First-principles data

With r²SCAN, we obtain for a Ga atom (bonded to 4 O; 3.46 Å from the defect) at an O vacancy holding two H (charge 0; as two H on metals; the missing O was bonded to 1 In and 3 Zn; nearest metals Zn at 1.9 Å, In at 2.0 Å, Zn at 2.1 Å, Zn at 2.9 Å and Zn at 3.1 Å) in amorphous InGaZnO₄ with a low mass density of 4.75 g cm⁻³ (remark: not checked against measurements; a learned potential made the glass; with the core hole its sign may differ) an initial-state Ga 1s binding-energy shift (relative to its element's mean in the defect-free film) of -0.01 eV and an initial-state Ga 1s binding-energy shift (relative to the same atom without the defect) of -0.08 eV.